Ca4ReN5 (space group I4, tetragonal) by r²SCAN → atomic volume 14 Å3/atom
CsAlP2Se6S (space group C2) by r2SCAN+rVV10 → atomic volume 28 Å3/atom